PBEsol predicts that Sn<sub>4</sub>InSb<sub>3</sub>Se<sub>10</sub> (space group Pm) has an alloy formation enthalpy from the Cm parent compounds Sn<sub>2</sub>Sb<sub>2</sub>Se<sub>5</sub> and Sn<sub>2</sub>In<sub>2</sub>Se<sub>5</sub> of 4.657 meV/atom.